Simulation summary

PbNpO2(TeO3)2 (C2/m, #12) | r2SCAN+rVV10 | E(VB) − E(VB−1) in the spin channel of the valence-band maximum 0.28 eV
Sr2MnNbO6 (strontium manganese niobium oxide) (C2/c, #15) | r2SCAN+U | E(VB) − E(VB−1) in the spin channel of the valence-band maximum 0.65 eV
Li2HgRhF8 (lithium mercury rhodium fluoride) (Cmmm, #65) | r²SCAN | E(VB) − E(VB−1) in the spin channel of the valence-band maximum 0.00 eV
KCeI4 (C2/m) | r2SCAN+rVV10 | E(VB) − E(VB−1) in the spin channel of the valence-band maximum 1.11 eV
CsLiTcBr6 (cesium lithium technetium bromide) (P312, #149) | r2SCAN+rVV10 | E(VB) − E(VB−1) in the spin channel of the valence-band maximum 0.05 eV
CaAg3Cl6 (calcium silver chloride) (P-1, #2) | r2SCAN+rVV10 | E(VB) − E(VB−1) in the spin channel of the valence-band maximum 0.00 eV
K4AtO5 (I4, #79) | r²SCAN | E(VB) − E(VB−1) in the spin channel of the valence-band maximum 0.33 eV
AgMn(SO4)2 (C2/m, #12) | r2SCAN+U | E(VB) − E(VB−1) in the spin channel of the valence-band maximum 0.03 eV